Crystal & Case & Method & Remark & Result \\
\hline
dissociation of adsorbed CH$_4$ into adsorbed CH$_3$ and H on Ni(111) & - & r2SCAN+rVV10//rev-vdW-DF2 & the same calculation in rev-vdW-DF2 missed its lab check & E$_{TS}$ − E$_{IS}$, with the adsorbed reactant as initial state 0.84 eV; energy of the activated complex relative to the reactant in the gas phase 0.68 eV \\
dissociation of adsorbed CH$_3$CH(CH$_3$)CH$_2$CH(CH$_3$)CH$_3$ into adsorbed CH$_3$CH(CH$_3$)CH$_2$C(CH$_3$)CH$_3$ and H on Ru(10$\bar{1}$1) & - & optB88-vdW//rev-vdW-DF2 & the same calculation in rev-vdW-DF2 missed its lab check & E$_{TS}$ − E$_{IS}$, with the adsorbed reactant as initial state 0.74 eV; energy of the activated complex relative to the reactant in the gas phase -0.15 eV \\
the reaction Al(acac)(CH3)2* → Al(CH3)2* + acac* on Rh(211) & acac: acetylacetonate & optB88-vdW//rev-vdW-DF2 & the same calculation in rev-vdW-DF2 missed its lab check; only an estimate, as no saddle converged & E$_{TS}$ − E$_{IS}$, with the adsorbed reactant as initial state 0.76 eV; energy of the activated complex relative to the reactant in the gas phase -1.40 eV \\
the reaction SiHCH3* → CH3* + SiH* on Si-terminated MnP-type RhSi(011) (axes b < a < c) & - & r2SCAN+rVV10//rev-vdW-DF2 & the same calculation in rev-vdW-DF2 missed its lab check & E$_{TS}$ − E$_{IS}$, with the adsorbed reactant as initial state 0.91 eV \\
SiHN(CH$_3$)$_2$* → SiN(CH$_3$)$_2$* + H* on the Si-terminated tetragonal MoSi$_2$(112) surface & - & rev-vdW-DF2 & this method missed its lab check; the surface itself rearranges; a lower path, on which other bonds change too, may exist; the barrier may be too low, as DFT didn't follow the whole path & E$_{TS}$ − E$_{IS}$, with the adsorbed reactant as initial state 0.92 eV \\
the reaction Al(iPr-amd)Cl2* → Al(iPr-amd)Cl* + Cl* on Al/Co-terminated CoAl(110) & iPr-amd: N,N'-diisopropylacetamidinate & RPBE//rev-vdW-DF2 & the program warned about an electronic state; the reactant is unbound in this method, so this means little & E$_{TS}$ − E$_{IS}$, with the adsorbed reactant as initial state 0.06 eV \\
reaction SiHOC(CH3)(CHC(CH3)(O))* → acac* + SiH* on Ni/Si-terminated NiSi(010) (axes b < a < c) & acac: acetylacetonate & r2SCAN+rVV10//rev-vdW-DF2 & the same calculation in rev-vdW-DF2 missed its lab check & E$_{TS}$ − E$_{IS}$, with the adsorbed reactant as initial state 0.07 eV \\
reaction AlCpI* → AlI* + (Cp)* on Al-terminated Al3Ta(110) & - & rev-vdW-DF2 & this method missed its lab check & E$_{TS}$ − E$_{IS}$, with the adsorbed reactant as initial state 0.67 eV \\
dissociation of adsorbed SiI$_3$CH$_3$ into SiI$_2$CH$_3$* and I* on Si-terminated TaSi$_2$(10$\bar{1}$2) & - & r2SCAN+rVV10//rev-vdW-DF2 & the same calculation in rev-vdW-DF2 missed its lab check & E$_{TS}$ − E$_{IS}$, with the adsorbed reactant as initial state 0.37 eV; energy of the activated complex relative to the reactant in the gas phase -0.31 eV \\
the reaction CH3C(CH)(CH3)NH2* → CH3C(C)(CH3)NH2* + H* on Co(0001) & - & optB88-vdW//rev-vdW-DF2 & the same calculation in rev-vdW-DF2 missed its lab check & E$_{TS}$ − E$_{IS}$, with the adsorbed reactant as initial state 0.31 eV \\
the reaction C2H6* → 2 CH3* on Ir(211) & - & r2SCAN+rVV10//rev-vdW-DF2 & the same calculation in rev-vdW-DF2 missed its lab check & E$_{TS}$ − E$_{IS}$, with the adsorbed reactant as initial state 1.45 eV; energy of the activated complex relative to the reactant in the gas phase 0.88 eV \\
dissociation of adsorbed SiBr$_3$CH$_3$ into SiBr$_2$CH$_3$* and Br* on Si-terminated Mo$_3$Si(110) & - & r2SCAN+rVV10//rev-vdW-DF2 & the same calculation in rev-vdW-DF2 missed its lab check; an adsorbed state has a lower form, perhaps behind a barrier; DFT didn't follow the whole path & E$_{TS}$ − E$_{IS}$, with the adsorbed reactant as initial state 0.27 eV \\
reaction Ti(CH3CH(CH3)O)3(NH3)* → Ti(CH3CH(CH3)O)3(NH2)* + H* on N/Ti-terminated TiN(100) & - & RPBE//rev-vdW-DF2 & - & E$_{TS}$ − E$_{IS}$, with the adsorbed reactant as initial state 0.66 eV \\
decomposition of SiI$_2$CH$_3$* into CH$_3$* + SiI$_2$* on the Si-terminated (021) facet of TiSi$_2$ in the C49 structure (cell axes a < c < b) & - & r2SCAN+rVV10//rev-vdW-DF2 & the same calculation in rev-vdW-DF2 missed its lab check; further bonds break past the saddle & E$_{TS}$ − E$_{IS}$, with the adsorbed reactant as initial state 1.60 eV \\
reaction SiH2Cl* → SiHCl* + H* on Si-terminated ZrSi2(021) (axes c < a < b) & - & r2SCAN+rVV10//rev-vdW-DF2 & the same calculation in rev-vdW-DF2 missed its lab check & E$_{TS}$ − E$_{IS}$, with the adsorbed reactant as initial state 0.49 eV \\
the reaction Ti(N(CH3)2)* → Ti* + N(CH3)2* on Si-terminated TiSi(210) (axes b < c < a) & - & optB88-vdW//rev-vdW-DF2 & the same calculation in rev-vdW-DF2 missed its lab check & E$_{TS}$ − E$_{IS}$, with the adsorbed reactant as initial state 1.11 eV \\